* alpha-aluminium oxide, Cu<sub>Al</sub> center, charge state -2, Cu relaxed off-center: DFT-r2SCAN distance from Cu to O (the 3 nearest O among the neighbors of Cu and of its starting site) 1.93 Å, stretching force constant between Cu and O (the 3 nearest O among the neighbors of Cu and of its starting site) 8.0 eV/Å², distance from Cu to O (the 4th to 6th nearest O among the neighbors of Cu and of its starting site) 2.52 Å, stretching force constant between Cu and O (the 4th to 6th nearest O among the neighbors of Cu and of its starting site) 0.6 eV/Å²